First-principles data

Si8Sb3As8 in P-3, (0001) surface | r2SCAN+D4 | γ_surf 0.09 J/m²